First-principles data

Within transition-state theory on ωB97M-V//r2SCAN+rVV10, the reaction In-O-H* + HfCl4 → In-O-HfCl3* + HCl (next cycle's ligand exchange; following O-H* + InMe3 → O-InMe2* + CH4 and then O-InMe2* + H2O → O-InMe(OH)* + CH4 and then O-InMe(OH)* + H2O → O-In(OH)2* + CH4; the grafted In is bonded to one O and one OH of the surface) on α-cristobalite SiO2(101) with 4.9 single silanols per nm² (1.63 nm² cell) (remark: r2SCAN+rVV10 missed its lab check on barriers; the products lie above the transition state) is found to have a log10 of the surface reaction rate constant in s⁻¹, starting from the adsorbed state, at 100 °C of -2.8, a log10 of the surface reaction rate constant in s⁻¹, starting from the adsorbed state, at 200 °C of 0.7, a log10 of the surface reaction rate constant in s⁻¹, starting from the adsorbed state, at 300 °C of 2.9 and a log10 of the surface reaction rate constant in s⁻¹, starting from the adsorbed state, at 400 °C of 4.5.